First-principles data

crystal & space group & case & theory & remark & surface energy [J/m²] & measured \\
\hline
Au3Ag & C2/m & (010) surface, 5.7 Å film & DFT (PBEsol) & - & 1.23 & - \\
Ir-Co compound IrCo & No. 12 & (0 0 1) surface, film 8.6 angstroms in thickness & MACE-MPA-0 (machine-learned potential) & - & 2.74 & - \\
Al$_{2}$CS (11$\bar{2}$0) & No. 160 & film 3.4 angstroms in thickness & DFT (LDA) & doubtful: it includes the strain energy of another functional's geometry & 0.86 & - \\
GaAl$_{2}$Sb$_{2}$As (1 0 0) & No. 44 & film 10.7 angstroms in thickness & DFT (PBE) & - & 0.53 & - \\
InGa$_{2}$AlP$_{4}$ (indium gallium aluminum phosphide) & No. 8 & (0 1 0) surface, film 5.9 angstroms in thickness & PBE+D3(BJ) & doubtful: it includes the strain energy of another functional's geometry & 1.02 & - \\
ordered Ta$_{0.5}$Nb$_{0.5}$Sb (0 1 0) & No. 44 & film 5.6 angstroms in thickness & DFT (PBEsol) & - & 1.80 & - \\
Ti-Cr-Fe-Ni compound Ti$_{4}$CrFe$_{2}$Ni & No. 160 & (11$\bar{2}$0) surface, film 4.2 angstroms in thickness & DFT (PBE) & doubtful & 2.21 & - \\
Hf3S4 & C2/m & (001) surface, 11.2 Å film & DFT (PBE) & doubtful: it includes the strain energy of another functional's geometry & 0.44 & - \\
θ-Al$_{2}$O$_{3}$ (1 0 0) & No. 12 & film 17.4 angstroms in thickness & MACE-MPA-0 (machine-learned potential) & - & 0.63 & Al2O3 (phase not stated): mean surface energy 0.905 J/m² (polycrystal) \\
Pb5Se3Te2 & C2/m & (100) surface, 6.5 Å film & revPBE & doubtful: it includes the strain energy of another functional's geometry & 0.35 & - \\
ilmenite-type MgGeO$_{3}$ (0001) & No. 148 & film 18.3 angstroms in thickness & PBE+rVV10L & doubtful: it includes the strain energy of another functional's geometry & 1.19 & - \\
SnPbSTe (11$\bar{2}$0) & No. 160 & film 4.4 angstroms in thickness & DFT (LDA) & - & 0.31 & - \\
C54-TiSi$_{2}$ (0 1 0) & - & film 10.3 angstroms in thickness & DFT (PBE) & - & 1.89 & - \\
Sr$_{3}$CrN$_{3}$ (strontium chromium nitride) & No. 176 & (0001) surface, film 10.5 angstroms in thickness & DFT (PBE) & doubtful & 0.61 & - \\
Mo$_{2}$CoS$_{4}$ (molybdenum cobalt sulfide) & No. 12 & (0 0 1) surface, film 16.1 angstroms in thickness & DFT (r2SCAN) & doubtful: it includes the strain energy of another functional's geometry & 2.22 & - \\
K$_{4}$ZnP$_{2}$ (potassium zinc phosphide) & No. 166 & (11$\bar{2}$0) surface, film 13.9 angstroms in thickness & DFT (PBE) & doubtful: it includes the strain energy of another functional's geometry & 0.39 & - \\